Calculated properties

[r²SCAN] ScIr2B2 [I4/mmm]: unscreened plasma energy of free electrons = 5.27 eV, least unscreened plasma energy over polarisations = 4.74 eV, lowest plasmon = 8.93 eV, sunlight absorbed by an opaque piece = 47 %, daylight through a 10 nm film = 35 %, width of hyperbolic range = 0.00 eV
[r²SCAN] YCuGa5 [P4/mmm, no. 123]: unscreened plasma energy of free electrons = 6.47 eV, least unscreened plasma energy over polarisations = 5.72 eV, lowest plasmon = 14.15 eV, plasmonic quality −ε1/ε2 at 633 nm = 0.34, sunlight absorbed by an opaque piece = 27 %, daylight through a 10 nm film = 13 %
[r²SCAN] Sr3Pt7B2 [R-3m, no. 166]: unscreened plasma energy of free electrons = 3.12 eV, least unscreened plasma energy over polarisations = 2.47 eV, lowest plasmon = 22.16 eV, plasmonic quality −ε1/ε2 at 633 nm = 0.45, sunlight absorbed by an opaque piece = 40 %, daylight through a 10 nm film = 31 %
[r²SCAN] ThSiH [Cmcm]: unscreened plasma energy of free electrons = 5.05 eV, least unscreened plasma energy over polarisations = 4.16 eV, lowest plasmon = 15.61 eV, plasmonic quality −ε1/ε2 at 633 nm = 0.23, sunlight absorbed by an opaque piece = 42 %, daylight through a 10 nm film = 36 %
[r²SCAN] Y2Cu3GaAl4 [P-4m2]: unscreened plasma energy of free electrons = 5.24 eV, least unscreened plasma energy over polarisations = 4.34 eV, lowest plasmon = 14.17 eV, sunlight absorbed by an opaque piece = 40 %, daylight through a 10 nm film = 26 %, width of hyperbolic range = 0.00 eV
[r²SCAN] Sr4CuIn3 [Pmm2, no. 25]: unscreened plasma energy of free electrons = 2.97 eV, least unscreened plasma energy over polarisations = 1.17 eV, lowest plasmon = 10.03 eV, plasmonic quality −ε1/ε2 at 633 nm = 0.39, sunlight absorbed by an opaque piece = 44 %, daylight through a 10 nm film = 42 %
[r²SCAN] SrHg [Pm-3m]: unscreened plasma energy of free electrons = 5.43 eV, lowest plasmon = 3.99 eV, width of clear window above plasmon = 0.00 eV, plasmonic quality −ε1/ε2 at 633 nm = 1.3, sunlight absorbed by an opaque piece = 28 %, daylight through a 10 nm film = 48 %
[r²SCAN] Nb13Au3 [Pmmm, no. 47]: unscreened plasma energy of free electrons = 2.44 eV, least unscreened plasma energy over polarisations = 2.23 eV, lowest plasmon = 20.31 eV, plasmonic quality −ε1/ε2 at 633 nm = 0.28, sunlight absorbed by an opaque piece = 32 %, daylight through a 10 nm film = 14 %
[r²SCAN] Y3Ni8Al [R3m, no. 160]: unscreened plasma energy of free electrons = 2.59 eV, least unscreened plasma energy over polarisations = 2.25 eV, lowest plasmon = 14.16 eV, plasmonic quality −ε1/ε2 at 633 nm = 0.22, sunlight absorbed by an opaque piece = 39 %, daylight through a 10 nm film = 24 %
[r²SCAN] LaMgCuGa2 [I-4m2, no. 119]: unscreened plasma energy of free electrons = 4.97 eV, least unscreened plasma energy over polarisations = 4.66 eV, lowest plasmon = 12.92 eV, plasmonic quality −ε1/ε2 at 633 nm = 0.18, sunlight absorbed by an opaque piece = 42 %, daylight through a 10 nm film = 30 %
[r2SCAN+rVV10] La8Ir3PtTe4 [R-3m, no. 166]: unscreened plasma energy of free electrons = 3.46 eV, least unscreened plasma energy over polarisations = 3.38 eV, lowest plasmon = 13.30 eV, sunlight absorbed by an opaque piece = 61 %, daylight through a 10 nm film = 44 %, width of hyperbolic range = 0.00 eV
[r²SCAN] ordered Ta2Ga0.5Al0.5B [P-6m2, no. 187]: unscreened plasma energy of free electrons = 3.81 eV, least unscreened plasma energy over polarisations = 3.36 eV, lowest plasmon = 20.64 eV, sunlight absorbed by an opaque piece = 49 %, daylight through a 10 nm film = 28 %, width of hyperbolic range = 0.00 eV
[r²SCAN] MnCuAl [P4/nmm, no. 129]: unscreened plasma energy of free electrons = 4.46 eV, least unscreened plasma energy over polarisations = 3.42 eV, lowest plasmon = 16.16 eV, plasmonic quality −ε1/ε2 at 633 nm = 0.02, sunlight absorbed by an opaque piece = 40 %, daylight through a 10 nm film = 23 %
[r²SCAN] La2RhGe [P21/m]: unscreened plasma energy of free electrons = 2.68 eV, least unscreened plasma energy over polarisations = 1.73 eV, lowest plasmon = 11.45 eV, sunlight absorbed by an opaque piece = 49 %, daylight through a 10 nm film = 30 %, width of hyperbolic range = 0.00 eV
[r²SCAN] CaNi2Si [Cmcm, no. 63]: unscreened plasma energy of free electrons = 4.50 eV, least unscreened plasma energy over polarisations = 1.57 eV, lowest plasmon = 5.02 eV, plasmonic quality −ε1/ε2 at 633 nm = 0.13, sunlight absorbed by an opaque piece = 44 %, daylight through a 10 nm film = 30 %
[r²SCAN] Ag2ZnAl3 [P4/mmm, no. 123]: unscreened plasma energy of free electrons = 8.36 eV, least unscreened plasma energy over polarisations = 7.56 eV, lowest plasmon = 14.01 eV, plasmonic quality −ε1/ε2 at 633 nm = 1.4, sunlight absorbed by an opaque piece = 16 %, daylight through a 10 nm film = 18 %
[r2SCAN+U] CoRh2IrO8 [P2/m, no. 10]: unscreened plasma energy of free electrons = 2.22 eV, least unscreened plasma energy over polarisations = 1.76 eV, lowest plasmon = 9.96 eV, sunlight absorbed by an opaque piece = 63 %, daylight through a 10 nm film = 54 %, width of hyperbolic range = 0.00 eV
[r²SCAN] CoPd5P [P4/mmm]: unscreened plasma energy of free electrons = 4.55 eV, least unscreened plasma energy over polarisations = 4.42 eV, plasmonic quality −ε1/ε2 at 633 nm = 0.12, sunlight absorbed by an opaque piece = 39 %, daylight through a 10 nm film = 19 %, width of hyperbolic range = 0.00 eV
[r²SCAN] Y2Zn3Ge [Pmm2, no. 25]: unscreened plasma energy of free electrons = 4.29 eV, least unscreened plasma energy over polarisations = 3.58 eV, lowest plasmon = 13.80 eV, plasmonic quality −ε1/ε2 at 633 nm = 0.24, sunlight absorbed by an opaque piece = 45 %, daylight through a 10 nm film = 45 %
[r²SCAN] AuSbAs2 [C2/m]: unscreened plasma energy of free electrons = 6.88 eV, least unscreened plasma energy over polarisations = 5.88 eV, lowest plasmon = 17.24 eV, plasmonic quality −ε1/ε2 at 633 nm = 0.52, sunlight absorbed by an opaque piece = 33 %, daylight through a 10 nm film = 22 %
[r²SCAN] TaNb4Ni4P4 [I4/m, no. 87]: unscreened plasma energy of free electrons = 2.41 eV, least unscreened plasma energy over polarisations = 2.33 eV, lowest plasmon = 21.80 eV, sunlight absorbed by an opaque piece = 44 %, daylight through a 10 nm film = 21 %, width of hyperbolic range = 0.00 eV
[r²SCAN] ScCuB4 [Pbam, no. 55]: unscreened plasma energy of free electrons = 3.88 eV, least unscreened plasma energy over polarisations = 2.51 eV, lowest plasmon = 20.81 eV, sunlight absorbed by an opaque piece = 50 %, daylight through a 10 nm film = 37 %, width of hyperbolic range = 0.00 eV
[r²SCAN] Ca3Mg4In4 [Immm, no. 71]: unscreened plasma energy of free electrons = 3.84 eV, least unscreened plasma energy over polarisations = 3.33 eV, lowest plasmon = 11.43 eV, plasmonic quality −ε1/ε2 at 633 nm = 0.21, sunlight absorbed by an opaque piece = 37 %, daylight through a 10 nm film = 19 %
[r²SCAN] Ga2Al2Sn [I4/mmm, no. 139]: unscreened plasma energy of free electrons = 7.15 eV, least unscreened plasma energy over polarisations = 6.01 eV, lowest plasmon = 14.14 eV, plasmonic quality −ε1/ε2 at 633 nm = 0.70, sunlight absorbed by an opaque piece = 20 %, daylight through a 10 nm film = 7 %
[r2SCAN+rVV10] Ba5YS6 [C2/m, no. 12]: unscreened plasma energy of free electrons = 2.37 eV, least unscreened plasma energy over polarisations = 2.14 eV, lowest plasmon = 1.22 eV, width of clear window above plasmon = 2.03 eV, sunlight absorbed by an opaque piece = 76 %, daylight through a 10 nm film = 96 %
[r²SCAN] YRh2In5 [Immm]: unscreened plasma energy of free electrons = 4.30 eV, least unscreened plasma energy over polarisations = 3.87 eV, lowest plasmon = 12.72 eV, plasmonic quality −ε1/ε2 at 633 nm = 0.03, sunlight absorbed by an opaque piece = 40 %, daylight through a 10 nm film = 23 %
[r²SCAN] BiInTaO6 [P42nm]: unscreened plasma energy of free electrons = 2.29 eV, least unscreened plasma energy over polarisations = 0.75 eV, lowest plasmon = 1.20 eV, width of clear window above plasmon = 0.41 eV, sunlight absorbed by an opaque piece = 74 %, daylight through a 10 nm film = 67 %
[r²SCAN] LiEuCo4P4 [P4/mmm, no. 123]: unscreened plasma energy of free electrons = 3.63 eV, least unscreened plasma energy over polarisations = 3.16 eV, lowest plasmon = 18.39 eV, plasmonic quality −ε1/ε2 at 633 nm = 0.06, sunlight absorbed by an opaque piece = 46 %, daylight through a 10 nm film = 33 %
[r²SCAN] ScCuZn11 [C2/m, no. 12]: unscreened plasma energy of free electrons = 5.71 eV, least unscreened plasma energy over polarisations = 5.11 eV, lowest plasmon = 12.52 eV, plasmonic quality −ε1/ε2 at 633 nm = 0.07, sunlight absorbed by an opaque piece = 32 %, daylight through a 10 nm film = 16 %
[r²SCAN] Ca2Ni4Ge3As [P4mm]: unscreened plasma energy of free electrons = 4.76 eV, least unscreened plasma energy over polarisations = 4.70 eV, lowest plasmon = 16.18 eV, sunlight absorbed by an opaque piece = 44 %, daylight through a 10 nm film = 42 %, width of hyperbolic range = 0.00 eV
[r²SCAN] ordered CaHg0.75Cd0.25 [R-3m, no. 166]: unscreened plasma energy of free electrons = 6.11 eV, least unscreened plasma energy over polarisations = 6.03 eV, lowest plasmon = 6.78 eV, plasmonic quality −ε1/ε2 at 633 nm = 1.2, sunlight absorbed by an opaque piece = 27 %, daylight through a 10 nm film = 50 %
[r²SCAN] BaAg2Al2 [P4/nmm, no. 129]: unscreened plasma energy of free electrons = 4.40 eV, least unscreened plasma energy over polarisations = 3.61 eV, lowest plasmon = 9.16 eV, plasmonic quality −ε1/ε2 at 633 nm = 0.94, sunlight absorbed by an opaque piece = 32 %, daylight through a 10 nm film = 34 %